We ran PW91 on ordered NiGe0.5Si0.5(0 1 0) surface (space group P21/m, No. 11) (film thickness 6.8 Å) (remark: doubtful: it includes the strain energy of another functional's geometry) and found that its surface energy σ is 1.55 J m⁻².
When the (10-10) surface of NiMoP2 (space group P63/mmc) (14.5 Å film) is calculated with optB88-vdW (remark: doubtful: it includes the strain energy of another functional's geometry), the surface energy σ is 1.90 J m⁻².
When Si2CGe(11-20) surface (space group P3m1, No. 156) (film thickness 8.6 Å) is calculated with LDA (remark: doubtful: it includes the strain energy of another functional's geometry), the surface energy σ is 0.47 J m⁻².
When half-Heusler TaFeSb(1 1 0) surface (film thickness 18.9 Å) is calculated with r²SCAN (remark: doubtful), the surface energy σ is 2.24 J m⁻².